Computed values

| Crystal | Space group | Case | Method | Remark | Result |
|---|---|---|---|---|---|
| W3B2 | P4/mbm, #127 | - | hybrid DFT (HSE06) | - | mean density of states in a window of roughly ±0.2 eV centred on EF 0.338 states/eV per atom |
| RhCo2Pt | - | (100)-oriented slab, roughly 7 Å in thickness, outermost Co sites occupied by Al | hybrid DFT (HSE06) | doubtful | WF 4.68 eV |